Computed values

Crystal, System, Functional, Remark, Result
Si vacancy near the interface of nitrided SiO2 on Si0.75Ge0.25(110) strained to Si, "2.7 Å from interface 1 on the Si0.75Ge0.25 side, at a site with 2 Ge and 2 Si nearest neighbours", HSE06 hybrid DFT, one site in one model; one charge is only metastable; this method missed its lab check, "E(-1/-2) − EV, with EV of Si0.75Ge0.25 0.91 eV; CTL (-1/-2) depth below the Si0.75Ge0.25 CBM -0.01 eV; trap energy ET − EV for the -1/-2 transition, with respect to the a-SiO2 valence band 4.68 eV; conduction band minimum of amorphous SiO2 minus the (-1/-2) charge transition level 2.79 eV"
oxygen interstitial (O_i) in the vicinity of the interface between HfO2/SiO2 and Si0.75Ge0.25(001) coherently strained to silicon, "0.0 Å into the Si0.75Ge0.25 from interface 1, the upper (001) face of Si0.75Ge0.25 against SiO2, bonded to 2 Si at charge 0, bonded to 2 Si at charge -2", HISS, one site in one model; one charge is only metastable; its rebonding leaves an atom further out short of a bond; the defect moves or rebonds away from this site; not converged with the cell's size; the same calculation in HSE06 missed its lab check, "E(0/-1) − EV, with EV of Si0.75Ge0.25 3.43 eV; E(0/-2) − EV, with EV of Si0.75Ge0.25 2.37 eV"
N on Si's site near the interface of pseudomorphic Si0.75Ge0.25 on Si(001), "0.3 Å into the Si from interface 1, at a site bonded to 4 Si", r2SCAN meta-GGA, one site in one model; one charge is only metastable; the same calculation in HSE06 missed its lab check, "E(+1/0) − EV, with EV of Si0.75Ge0.25 -0.14 eV"